Relaxed structures from a DFT study of an O vacancy near the interface of Al2O3 on cation-terminated In0.5Ga0.5As(001)

They can include metastable forms and reference structures, such as a clean host or a free molecule. Learned potentials proposed many of the starting structures, and made any amorphous part.

A reaction's end (Al58As48Ga28H3In28O97, charge +1), relaxed in r2SCAN:
262
Lattice="11.849 0 0 0 11.7451 0 0.4268 0.5867 31.418" pbc="T T T"
In 6.543 5.587 0.002
In 0.471 0.113 0.053
Ga 9.092 3.094 0.113
O 7.869 10.574 0.079
Ga 2.719 3.278 0.283
In 0.101 5.942 0.257
In 6.134 0.048 0.438
Ga 9.008 9.271 0.722
Ga 2.936 9.157 0.846
As 4.427 4.723 1.525
As 7.665 1.764 1.657
As 10.263 4.612 1.708
As 7.639 7.438 1.659
As 1.689 1.656 1.822
As 1.623 7.416 1.826
As 10.572 10.726 1.836
As 4.458 10.598 2.002
In 5.966 3.235 3.09
Ga 9.046 0.306 3.211
In 0.061 3.15 3.199
Ga 3.17 6.066 3.218
Ga 8.947 6.085 3.242
In 6.082 8.927 3.233
In 0.09 9.056 3.282
Ga 3.051 0.329 3.386
As 1.734 4.608 4.633
As 7.675 10.501 4.617
As 4.497 1.773 4.718
As 10.327 1.754 4.734
As 7.576 4.618 4.667
As 10.345 7.543 4.689
As 4.423 7.572 4.715
As 1.715 10.503 4.742
In 6.075 0.214 6.132
In 0.147 6.092 6.135
Ga 8.997 9.049 6.143
In 0.089 0.247 6.175
Ga 3.077 3.193 6.167
Ga 8.958 3.199 6.178
In 6.033 6.104 6.18
Ga 3.079 9.06 6.199
As 1.706 1.725 7.62
As 7.624 1.707 7.635
As 4.425 4.65 7.639
As 10.36 4.655 7.61
As 1.703 7.587 7.628
As 7.624 7.606 7.621
As 4.453 10.532 7.626
As 10.342 10.511 7.622
Ga 8.994 0.241 9.1
Ga 3.072 0.256 9.085
In 6.026 3.183 9.111
In 11.944 3.181 9.105
Ga 3.066 6.121 9.091
Ga 9.006 6.137 9.073
In 11.935 9.047 9.101
In 6.023 9.058 9.119
As 7.638 4.684 10.544
As 1.679 10.542 10.537
As 4.421 1.722 10.565
As 10.358 1.701 10.575
As 1.679 4.69 10.552
As 4.433 7.559 10.569
As 10.358 7.566 10.577
As 7.63 10.527 10.569
In 6.064 0.291 12.034
Ga 3.044 3.22 11.99
Ga 9.004 3.221 12.007
Ga 3.019 9.033 11.966
Ga 8.976 9.03 12.025
In 11.953 0.24 12.074
In 6.063 6.131 12.074
In 11.957 6.127 12.093
As 4.406 10.497 13.356
As 1.667 1.816 13.477
As 7.641 1.811 13.488
As 4.423 4.647 13.481
As 10.368 4.631 13.547
As 1.678 7.645 13.547
As 10.324 10.476 13.493
As 7.663 7.584 13.572
Ga 3.084 12.015 14.742
Ga 9.002 0.288 14.884
Ga 3.067 6.121 14.926
In 5.997 9.134 14.898
In 5.978 3.192 15.01
In 11.942 3.209 15.108
Ga 9.027 6.064 15.061
In 11.818 8.992 15.068
As 1.618 10.708 16.204
As 4.501 1.472 16.331
As 7.467 10.771 16.3
As 4.504 7.563 16.381
As 10.375 1.575 16.494
As 7.653 4.545 16.525
As 1.778 4.716 16.479
As 10.383 7.441 16.68
Ga 2.907 9.061 17.407
Ga 8.766 9.124 17.496
Ga 3.077 2.921 17.621
In 6.431 6.452 17.79
In 0.441 0.492 18.018
Ga 8.887 2.824 17.996
O 1.53 8.015 18.15
In 6.09 0.405 18.277
In 0.499 6.2 18.291
O 7.386 8.175 18.389
O 1.628 2.14 18.581
O 7.856 1.508 18.924
O 4.342 3.349 18.94
H 9.659 3.706 19.012
O 2.821 10.036 19.085
O 8.759 10.181 19.12
O 3.382 6.043 19.508
O 4.343 0.72 19.6
Al 1.361 8.999 19.584
O 5.738 10.269 19.667
O 0.743 4.65 19.759
Al 4.591 4.858 19.778
O 6.084 5.849 19.789
Al 7.232 9.316 19.752
O 11.512 9.359 19.833
O 11.677 11.785 19.953
Al 1.168 2.98 20.062
Al 10.206 10.665 20.121
Al 4.051 10.805 20.138
O 11.81 6.988 20.475
Al 4.388 2.268 20.568
Al 8.035 1.497 20.742
O 11.486 2.527 20.817
O 6.293 2.224 20.899
O 2.283 8.342 20.949
Al 3.12 6.837 20.99
O 9.599 0.516 21.115
O 2.613 2.956 21.088
Al 0.485 5.54 21.243
O 7.219 8.234 21.195
Al 11.027 8.367 21.337
O 4.773 4.049 21.372
Al 6.222 6.737 21.352
O 9.614 9.575 21.422
O 8.588 3.123 21.497
Al 11.447 0.868 21.622
O 3.214 10.641 21.799
Al 10.318 3.313 21.935
Al 6.73 3.714 21.9
O 7.367 11.948 21.92
O 2.149 5.688 21.995
O 4.575 6.958 21.985
O 4.322 1.229 22.171
O 10.99 4.935 22.236
O 1.269 0.945 22.387
Al 3.093 4.103 22.431
O 6.952 5.463 22.355
O 9.918 7.418 22.478
Al 8.515 8.58 22.494
O 0.359 9.077 22.526
Al 2.177 9.272 22.465
Al 6.005 1.118 22.594
Al 9.001 11.514 22.801
Al 2.895 12.131 22.812
O 10.883 11.475 23.043
O 11.033 2.349 23.248
O 6.54 2.726 23.356
Al 10.309 6.052 23.488
O 1.631 3.772 23.621
O 2.9 8.121 23.637
O 4.172 4.781 23.697
O 8.57 9.988 23.676
Al 1.062 2.085 23.785
Al 3.829 6.586 23.786
O 7.617 7.71 23.835
Al 11.829 10.251 23.815
O 8.851 1.192 23.949
Al 7.307 6.004 24.035
O 1.813 10.357 24.072
O 8.978 5.192 24.239
O 6.179 0.485 24.371
O 2.817 1.308 24.357
O 11.772 6.378 24.465
Al 7.343 1.8 24.595
Al 1.209 5.126 24.742
O 5.288 6.819 24.747
Al 10.338 1.695 24.878
Al 2.427 9.008 25.096
Al 8.196 8.958 25.094
O 12.114 1.483 25.236
Al 5.051 4.699 25.243
O 11.047 9.576 25.243
O 6.821 4.812 25.253
O 2.651 5.962 25.286
O 6.377 9.563 25.412
O 9.494 7.574 25.543
Al 8.55 4.147 25.698
Al 11.43 7.797 25.706
O 10.248 3.366 25.783
Al 6.082 11.248 25.841
Al 3.708 1.496 25.875
Al 5.415 8.172 25.894
O 4.639 3.062 25.967
O 7.835 2.531 26.076
O 1.274 8.335 26.219
O 3.754 8.79 26.22
O 9.773 0.513 26.261
O 1.031 4.348 26.338
O 4.588 11.839 26.549
O 8.629 9.697 26.708
Al 10.311 10.528 26.69
Al 0.755 1.089 26.843
O 4.55 5.387 26.926
Al 2.616 5.151 27.047
Al 9.384 6.649 27.03
O 2.412 1.52 27.129
Al 11.41 3.709 27.097
O 11.148 6.649 27.103
O 6.601 7.479 27.08
O 12.101 11.213 27.067
O 6.959 12.054 27.202
Al 8.476 1.269 27.341
O 8.77 5.027 27.255
Al 2.623 8.126 27.597
Al 4.87 3.693 27.727
O 11.585 2.121 27.899
O 1.906 6.499 28.045
Al 7.651 8.818 28.023
Al 5.629 6.336 28.126
O 3.111 3.845 28.222
O 10.879 9.439 28.22
Al 5.42 12.153 28.339
O 4.191 7.581 28.4
O 4.927 2.13 28.474
O 8.867 2.641 28.54
O 6.309 4.613 28.462
Al 12.082 6.291 28.509
O 8.884 7.435 28.465
O 6.123 9.704 28.486
Al 0.395 10.448 28.613
Al 8.05 4.197 28.714
O 11.723 4.564 28.711
O 1.986 9.557 28.683
Al 3.098 1.986 28.758
O 9.241 12.016 28.787
Al 10.522 1.435 29.206
O 3.725 11.934 29.153
Al 10.007 8.462 29.405
Al 5.22 8.561 29.439
O 8.484 9.471 29.519
O 6.197 7.097 29.749
Al 8.048 11.134 29.734
O 11.752 11.793 29.713
Al 3.051 10.495 29.763
O 6.522 12.05 29.81
O 1.748 2.17 29.937
O 11.432 7.228 29.865
Al 0.62 3.524 29.968
O 8.349 4.714 30.432
O 10.903 2.678 30.565
H 4.122 3.28 30.642
O 4.201 9.391 30.576
O 1.502 4.697 31.014
H 10.418 9.105 31.039
O 2.152 10.774 31.25

A reaction's end (Al58As48Ga28H3In28O97, charge +1), relaxed in r2SCAN:
262
Lattice="11.849 0 0 0 11.7451 0 0.4268 0.5867 31.418" pbc="T T T"
In 0.456 0.09 0.127
Ga 9.072 3.113 0.145
In 6.513 5.622 0.055
O 7.907 10.513 0.117
Ga 2.726 3.285 0.314
In 0.086 5.928 0.344
Ga 9.122 9.026 0.49
In 6.173 11.702 0.518
Ga 2.914 9.123 0.846
As 4.409 4.713 1.554
As 7.666 1.741 1.671
As 7.6 7.427 1.728
As 1.697 1.65 1.838
As 10.24 4.589 1.761
As 10.513 10.621 1.771
As 1.621 7.401 1.87
As 4.431 10.548 2.027
In 5.957 3.209 3.1
Ga 9.058 0.24 3.176
In 11.891 3.108 3.228
Ga 3.156 6.041 3.258
Ga 8.893 6.058 3.277
In 6.039 8.87 3.28
In 0.059 9.057 3.281
Ga 3.036 0.3 3.403
As 7.661 10.468 4.611
As 4.487 1.745 4.728
As 10.306 1.698 4.738
As 1.713 4.577 4.654
As 7.556 4.572 4.704
As 10.33 7.52 4.694
As 4.386 7.54 4.773
As 1.696 10.476 4.758
In 6.074 0.182 6.131
In 0.126 6.071 6.142
Ga 8.983 9.025 6.141
In 11.925 0.221 6.187
Ga 3.066 3.164 6.178
Ga 8.948 3.152 6.19
In 6.02 6.073 6.203
Ga 3.046 9.036 6.229
As 1.695 1.698 7.632
As 10.345 4.624 7.616
As 7.617 7.582 7.629
As 4.443 10.511 7.633
As 10.327 10.484 7.632
As 7.611 1.671 7.651
As 4.409 4.62 7.657
As 1.676 7.559 7.651
Ga 3.066 0.234 9.09
Ga 8.985 0.212 9.108
In 6.018 3.156 9.117
In 11.936 3.16 9.107
Ga 3.053 6.097 9.1
Ga 8.998 6.112 9.076
In 6.014 9.036 9.119
In 11.915 9.025 9.113
As 7.63 4.661 10.548
As 1.671 10.52 10.541
As 4.413 1.7 10.575
As 10.351 1.679 10.579
As 1.668 4.667 10.561
As 4.425 7.538 10.573
As 10.345 7.541 10.588
As 7.62 10.5 10.578
In 6.061 0.272 12.034
Ga 3.039 3.202 11.991
Ga 9 3.201 12.005
Ga 3.015 9.015 11.965
Ga 8.968 9.008 12.028
In 6.059 6.113 12.07
In 11.952 6.109 12.094
In 11.949 11.967 12.072
As 4.402 10.48 13.357
As 1.663 1.799 13.477
As 7.639 1.793 13.489
As 4.421 4.631 13.48
As 10.364 4.613 13.549
As 1.676 7.627 13.548
As 10.319 10.46 13.491
As 7.657 7.564 13.577
Ga 3.084 12.002 14.735
Ga 3.07 6.11 14.921
In 5.996 9.12 14.894
Ga 9.004 12.02 14.88
In 5.979 3.178 15.002
In 11.942 3.194 15.102
Ga 9.024 6.047 15.055
In 11.815 8.978 15.059
As 1.615 10.697 16.193
As 4.5 1.464 16.327
As 7.467 10.759 16.296
As 4.505 7.552 16.381
As 10.374 1.566 16.495
As 7.649 4.535 16.522
As 1.783 4.701 16.471
As 10.38 7.429 16.672
Ga 2.91 9.058 17.394
Ga 8.767 9.115 17.488
Ga 3.089 2.918 17.619
In 6.434 6.446 17.784
In 0.454 0.493 18
Ga 8.887 2.827 17.984
O 1.538 8.004 18.137
In 6.093 0.406 18.259
In 0.497 6.194 18.257
O 7.393 8.166 18.39
O 1.64 2.138 18.583
O 7.844 1.521 18.92
O 4.352 3.348 18.945
H 9.663 3.699 19.008
O 2.816 10.043 19.071
O 8.758 10.181 19.114
O 3.399 6.042 19.503
O 4.356 0.725 19.608
Al 1.36 8.991 19.566
O 0.746 4.66 19.749
Al 7.231 9.318 19.739
O 5.735 10.262 19.654
Al 4.607 4.859 19.776
O 6.102 5.847 19.794
O 11.507 9.364 19.801
O 11.685 11.787 19.941
Al 1.18 2.993 20.053
Al 10.207 10.675 20.098
Al 4.054 10.806 20.118
O 11.827 7.007 20.465
Al 4.392 2.273 20.57
Al 8.031 1.521 20.732
O 11.496 2.538 20.809
O 6.295 2.246 20.911
O 2.307 8.344 20.924
Al 3.134 6.836 20.983
O 9.6 0.54 21.092
O 2.619 2.966 21.089
Al 0.494 5.556 21.227
O 7.233 8.251 21.196
Al 6.232 6.751 21.346
Al 11.035 8.382 21.312
O 4.774 4.066 21.38
O 9.632 9.601 21.419
O 8.591 3.146 21.494
Al 11.463 0.874 21.582
O 3.23 10.653 21.785
Al 10.326 3.332 21.915
Al 6.733 3.741 21.907
O 7.371 11.971 21.918
O 2.153 5.694 21.989
O 4.585 6.968 21.983
O 4.325 1.247 22.187
O 10.99 4.958 22.218
O 1.273 0.954 22.382
Al 3.106 4.118 22.428
O 6.95 5.49 22.372
Al 2.209 9.276 22.431
O 9.939 7.448 22.478
Al 8.534 8.61 22.488
O 0.389 9.103 22.474
Al 6.011 1.142 22.599
Al 9.007 11.552 22.779
Al 2.899 12.134 22.811
O 10.89 11.51 23.013
O 11.059 2.415 23.253
O 6.53 2.757 23.367
Al 10.303 6.062 23.473
O 1.655 3.781 23.628
O 2.908 8.132 23.619
O 4.187 4.801 23.71
O 8.595 10.028 23.683
Al 11.864 10.282 23.737
Al 1.072 2.094 23.784
Al 3.865 6.611 23.797
O 7.653 7.747 23.836
O 8.864 1.257 23.905
O 1.831 10.378 24.044
Al 7.267 6.056 24.057
O 8.963 5.245 24.249
O 6.211 0.505 24.382
O 2.807 1.302 24.366
O 11.763 6.389 24.467
Al 7.36 1.836 24.591
Al 1.224 5.15 24.727
O 5.338 6.891 24.723
Al 10.337 1.796 24.84
Al 2.433 9.023 25.069
Al 8.214 8.975 25.088
O 12.098 1.458 25.224
Al 5.062 4.629 25.24
O 11.062 9.608 25.161
O 6.816 4.833 25.265
O 2.656 6.003 25.277
O 6.43 9.59 25.452
O 9.505 7.609 25.592
Al 8.553 4.205 25.711
Al 11.43 7.801 25.689
O 10.263 3.428 25.776
Al 3.687 1.47 25.894
Al 5.436 8.207 25.917
Al 6.099 11.279 25.856
O 4.636 3.025 25.97
O 7.846 2.575 26.073
O 9.733 0.615 26.195
O 1.264 8.38 26.201
O 3.758 8.816 26.193
O 1.046 4.371 26.321
Al 10.275 10.682 26.41
O 4.592 11.83 26.554
O 8.724 9.756 26.694
Al 0.707 1.065 26.843
O 4.564 5.375 26.897
Al 2.628 5.167 27.036
O 2.374 1.462 27.144
Al 11.436 3.73 27.094
Al 9.403 6.699 27.101
O 6.65 7.489 27.074
O 11.95 11.182 27.1
O 11.17 6.738 27.156
O 6.97 12.085 27.218
Al 8.466 1.321 27.349
O 8.788 5.066 27.282
Al 2.634 8.14 27.567
Al 4.868 3.686 27.733
O 11.556 2.126 27.865
O 1.919 6.521 28.03
Al 7.663 8.867 28.014
Al 5.656 6.333 28.108
O 3.106 3.84 28.192
O 4.212 7.582 28.342
O 6.314 4.61 28.448
O 6.079 9.708 28.423
Al 5.427 12.146 28.372
O 4.912 2.122 28.475
Al 12.109 6.297 28.544
O 8.888 7.464 28.546
O 8.858 2.656 28.556
O 10.832 9.499 28.647
Al 8.054 4.224 28.74
O 11.76 4.564 28.703
O 1.986 9.589 28.651
Al 0.434 10.511 28.681
Al 3.082 1.983 28.769
H 10.118 10.176 28.767
O 9.285 12.026 28.786
Al 10.532 1.492 29.222
O 3.729 11.93 29.165
Al 5.221 8.557 29.414
O 8.451 9.56 29.45
O 6.187 7.094 29.746
O 11.794 11.876 29.709
Al 9.928 8.319 29.751
Al 3.064 10.49 29.771
Al 8.066 11.201 29.793
O 6.528 12.067 29.843
O 1.745 2.189 29.943
O 11.45 7.162 29.933
Al 0.632 3.546 30.008
O 8.338 4.735 30.453
O 10.895 2.721 30.567
H 4.106 3.302 30.643
O 4.192 9.362 30.561
O 1.507 4.713 31.047
O 2.132 10.745 31.235

A reaction's end (Al58As48Ga28H3In28O97, charge +1), relaxed in HSE06:
262
Lattice="11.849 0 0 0 11.7451 0 0.4268 0.5867 31.418" pbc="T T T"
In 0.413 0.085 0.048
In 6.509 5.533 0.045
O 7.623 10.39 -0.002
Ga 9.064 3.07 0.124
Ga 2.669 3.232 0.277
In 0.108 5.912 0.279
In 6.109 0.047 0.397
Ga 8.903 9.195 0.564
Ga 2.926 9.18 0.829
As 4.391 4.668 1.531
As 7.633 1.733 1.657
As 10.248 4.595 1.709
As 7.602 7.391 1.659
As 10.457 10.669 1.746
As 1.635 1.621 1.817
As 1.616 7.421 1.81
As 4.449 10.61 1.999
In 5.937 3.196 3.097
Ga 9.018 0.272 3.191
In 11.88 3.129 3.201
Ga 3.151 6.055 3.209
Ga 8.925 6.062 3.242
In 6.058 8.913 3.208
In 11.871 9.052 3.218
Ga 3.014 0.305 3.381
As 1.705 4.596 4.622
As 7.643 10.478 4.61
As 4.462 1.748 4.719
As 10.302 1.721 4.721
As 7.546 4.591 4.661
As 10.328 7.531 4.675
As 4.41 7.559 4.702
As 1.655 10.474 4.711
In 6.049 0.193 6.124
In 0.124 6.08 6.121
Ga 8.974 9.033 6.133
In 11.914 0.228 6.165
Ga 3.051 3.182 6.163
Ga 8.933 3.173 6.169
In 6.012 6.089 6.168
Ga 3.04 9.04 6.173
As 1.677 1.709 7.612
As 7.594 1.686 7.63
As 4.408 4.639 7.633
As 10.341 4.638 7.596
As 1.675 7.57 7.621
As 7.6 7.588 7.613
As 4.423 10.511 7.609
As 10.324 10.496 7.618
Ga 3.051 0.242 9.075
Ga 8.974 0.226 9.095
In 6.008 3.171 9.102
In 11.924 3.17 9.094
Ga 3.048 6.111 9.087
Ga 8.988 6.121 9.066
In 5.999 9.045 9.102
In 11.918 9.036 9.093
As 1.656 4.676 10.547
As 7.616 4.67 10.54
As 1.659 10.53 10.535
As 4.408 1.709 10.557
As 10.345 1.691 10.569
As 4.421 7.55 10.566
As 10.345 7.556 10.569
As 7.602 10.511 10.562
In 6.048 0.283 12.027
Ga 3.029 3.208 11.985
Ga 8.989 3.209 12.004
Ga 3.008 9.027 11.966
Ga 8.96 9.02 12.018
In 11.94 0.234 12.067
In 6.05 6.124 12.067
In 11.945 6.123 12.083
As 4.398 10.495 13.361
As 1.653 1.804 13.479
As 7.623 1.797 13.487
As 4.415 4.64 13.474
As 10.36 4.628 13.539
As 1.663 7.637 13.545
As 10.313 10.472 13.487
As 7.646 7.576 13.571
Ga 3.075 12.009 14.756
Ga 8.993 0.281 14.887
Ga 3.061 6.116 14.924
In 5.99 9.133 14.896
In 5.969 3.19 15.001
In 11.934 3.212 15.093
Ga 9.018 6.058 15.057
In 11.811 8.999 15.058
As 1.598 10.708 16.221
As 4.507 1.475 16.338
As 7.463 10.756 16.313
As 4.498 7.565 16.379
As 10.368 1.591 16.487
As 7.633 4.549 16.521
As 1.77 4.706 16.477
As 10.387 7.438 16.67
Ga 2.897 9.058 17.417
Ga 8.766 9.108 17.512
Ga 3.08 2.921 17.635
In 6.42 6.458 17.795
In 0.423 0.519 18.014
Ga 8.87 2.829 17.997
O 1.527 8.007 18.169
In 6.097 0.401 18.276
In 0.496 6.198 18.277
O 7.384 8.166 18.405
O 1.627 2.147 18.594
O 7.851 1.506 18.931
O 4.343 3.353 18.954
H 9.643 3.718 19.014
O 2.831 10.025 19.093
O 8.771 10.159 19.136
O 3.406 6.049 19.522
O 4.363 0.72 19.604
Al 1.367 8.989 19.602
O 5.748 10.269 19.677
O 0.745 4.664 19.76
Al 4.602 4.857 19.794
O 6.093 5.848 19.792
Al 7.236 9.311 19.763
O 11.527 9.371 19.864
O 11.662 11.797 19.937
Al 1.178 2.995 20.072
Al 10.213 10.663 20.134
Al 4.06 10.807 20.139
O 11.822 7.003 20.487
Al 4.398 2.272 20.574
Al 8.048 1.499 20.749
O 11.498 2.535 20.823
O 6.305 2.226 20.908
Al 3.137 6.843 20.998
O 2.303 8.347 20.96
O 9.607 0.516 21.121
O 2.625 2.974 21.096
Al 0.498 5.554 21.244
O 7.23 8.233 21.212
O 4.792 4.05 21.383
Al 6.236 6.734 21.353
Al 11.04 8.375 21.356
O 9.622 9.582 21.444
O 8.603 3.125 21.495
Al 11.452 0.872 21.616
O 3.22 10.659 21.798
Al 10.331 3.319 21.939
Al 6.747 3.714 21.901
O 7.384 11.956 21.928
O 2.161 5.698 21.997
O 4.594 6.97 21.991
O 4.335 1.236 22.173
O 11.006 4.941 22.237
O 1.272 0.958 22.384
Al 3.106 4.12 22.44
O 6.981 5.465 22.352
O 9.926 7.422 22.491
Al 8.524 8.58 22.513
O 0.378 9.079 22.537
Al 2.192 9.288 22.466
Al 6.02 1.132 22.585
Al 9.018 11.505 22.802
Al 2.9 12.152 22.809
O 10.9 11.474 23.035
O 11.038 2.357 23.255
O 6.569 2.729 23.355
Al 10.341 6.059 23.496
O 1.642 3.783 23.624
O 2.92 8.142 23.637
O 4.188 4.819 23.691
O 8.578 9.983 23.694
Al 1.059 2.098 23.781
Al 3.846 6.613 23.777
Al 11.849 10.259 23.813
O 7.628 7.707 23.867
O 8.874 1.175 23.958
Al 7.379 5.988 24.022
O 1.831 10.374 24.064
O 9.016 5.182 24.243
O 2.816 1.343 24.346
O 6.189 0.494 24.358
O 11.801 6.391 24.462
Al 7.367 1.792 24.582
Al 1.226 5.133 24.743
O 5.268 6.834 24.794
Al 10.344 1.696 24.892
Al 2.45 9.033 25.088
Al 8.217 8.959 25.121
O 12.117 1.495 25.238
O 11.075 9.58 25.241
Al 5.059 4.798 25.252
O 6.841 4.842 25.252
O 2.669 5.962 25.288
O 6.391 9.592 25.46
O 9.532 7.563 25.555
Al 8.56 4.136 25.706
Al 11.47 7.81 25.713
O 10.255 3.362 25.786
Al 6.056 11.284 25.829
Al 3.687 1.581 25.867
Al 5.434 8.191 25.925
O 4.608 3.156 25.969
O 7.84 2.521 26.067
O 1.313 8.354 26.214
O 3.78 8.85 26.209
O 9.779 0.505 26.281
O 1.032 4.374 26.342
O 4.58 11.927 26.533
O 8.682 9.673 26.733
Al 10.349 10.523 26.697
Al 0.744 1.116 26.853
Al 2.627 5.192 27.033
O 4.563 5.468 26.961
Al 9.456 6.614 27.025
O 2.394 1.588 27.119
Al 11.416 3.708 27.099
O 11.213 6.637 27.093
O 6.641 7.541 27.132
O 12.118 11.233 27.063
O 6.926 12.06 27.199
O 8.795 5.014 27.257
Al 8.462 1.244 27.355
Al 2.667 8.186 27.599
Al 4.855 3.777 27.724
O 11.556 2.121 27.909
O 1.975 6.547 28.048
Al 7.815 8.749 28.077
O 3.099 3.91 28.222
Al 5.661 6.385 28.156
O 10.978 9.391 28.185
Al 5.393 0.553 28.317
O 4.279 7.726 28.384
O 4.894 2.228 28.472
O 8.859 2.632 28.532
O 6.326 4.651 28.451
Al 12.155 6.277 28.496
O 8.985 7.376 28.482
Al 0.426 10.466 28.605
Al 3.07 2.059 28.75
Al 8.053 4.193 28.718
O 11.739 4.564 28.704
O 2.029 9.608 28.669
O 6.436 9.737 28.762
O 9.135 11.986 28.809
O 3.721 11.993 29.113
Al 10.444 1.407 29.195
Al 10.152 8.408 29.404
Al 5.316 8.605 29.504
O 8.71 9.435 29.546
Al 7.835 10.981 29.616
Al 3.083 10.551 29.748
O 11.714 11.787 29.696
O 6.189 7.082 29.801
O 6.462 12.158 29.774
O 1.721 2.175 29.927
O 11.527 7.198 29.861
Al 0.572 3.502 29.971
O 8.317 4.686 30.447
O 10.855 2.663 30.555
H 4.09 3.248 30.638
O 4.24 9.46 30.565
O 1.466 4.669 31.02
H 10.504 8.971 31.111
O 2.161 10.805 31.221
